Si dangling bond (backed by three C) with added Br near the interface of nitrided SiO2 on the polar faces of 4H-SiC, 0.7 Å into the 4H-SiC from interface 1, the Si face, (0001), of 4H-SiC against nitrided SiO2 by r²SCAN (remark: one site in one model; shallow levels aren't counted; a lower structure may be missing; its depth differs with its charge) -> q (stable for all E_F in the 4H-SiC gap) 0.00 e